Task: estimate the r²SCAN result for IrV in Cmmm, #65.
Answer: Fermi-level DOS including spin-orbit effects 0.41 per eV per atom and spin-orbit-corrected cohesive energy E_coh 6.09 eV/atom

Task: estimate the r²SCAN result for Fe9HfY2 in R-3m, #166.
Answer: Fermi-level DOS including spin-orbit effects 0.60 per eV per atom and spin-orbit-corrected cohesive energy E_coh 4.62 eV/atom